We ran HSE06 on CaFePC in P4/nmm and found that its computed band gap is 0.00 eV. When the (11-20) surface of InAlPSb in P3m1 (4.2 Å film) is calculated with r2SCAN, the electron affinity is 3.67 eV. When the (0 1 0) facet of PtPd5 intermetallic in C2/m (16.5 Å film) is calculated with HSE06, the computed band gap is 0.00 eV. We ran r2SCAN on La5SiTe4 in I4/m and found that its lattice constant a is 10.22 Å, its lattice constant c is 6.448 Å, its density is 6.083 g/cm³, its mean distance to the nearest neighbour is 3.125 Å and its shortest distance between two atoms is 3.018 Å. When Au2Zn3 intermetallic in P-3m1 is calculated with r2SCAN, the density of states within about 0.2 eV of the Fermi level is 0.295 states/eV per atom. We ran HSE06 on a Ga-on-Ge substitution in Y3Al4Ge2 (yttrium aluminum germanide) in P31m (1 in 6) and found that its substitution energy is 0.22 eV. When the (10-10) facet of MAX-phase Ti2AlN (7.7 Å film) is calculated with r2SCAN, the density of states within about 0.2 eV of the Fermi level is 0.748 states/eV per atom. When a neutral H interstitial in Hf4ZnN2 in P21/m (28-atom cell, from the pure elements) is calculated with r2SCAN, the formation energy is -0.58 eV.